r2SCAN run on BaMo2As2 (I4/mmm) finished: electronic DOS in a window of about ±0.2 eV centered on the Fermi energy = 0.540 states/eV per atom
PBEsol run on Sc4InN5 (R-3m), +1.5% uniaxial strain along [11-20] finished: harmonic average of the effective mass of holes over crystal directions = 0.391 mₑ, E(ε) − E(0) = 2.781 meV/atom, stress along the uniaxial loading direction (positive for tension) = 5.310 GPa
PBEsol run on PbBi2Te4, 2D slab finished: E_vac − E_VBM = 5.4 eV
PBE run on Sc5InN6 (Cmmm), biaxially strained by +1% in the (100) plane finished: V/N = 12 Å³ per atom